* 4H-SiC (space group P63mc), B on C's site next to interstitial F, 4H polytype, charge 0, on the C site with 4 Si at 1.89 Å, atom: B with 1 F at 1.48 Å and 3 Si at 1.90 to 1.92 Å, part of the defect: HSE06 ΔSCF on r2SCAN geometries (remark: such values missed their lab check, which had only other elements) B 1s core-level shift with respect to B_Si in the -1 charge state -1.74 eV
* zincblende boron nitride, C dopant on a B site, charge -1, atom: B with 3 N at 1.54 Å and 1 C at 1.61 Å, 1.6 Å from the defect: r2SCAN ΔSCF (remark: such values missed their lab check, which had only other elements) ΔE_B(B 1s) relative to the perfect crystal -1.42 eV, initial-state component of the boron 1s XPS chemical shift, referenced to the defect-free host -1.08 eV, final-state term of the B 1s CLS (referenced to the defect-free bulk) -0.34 eV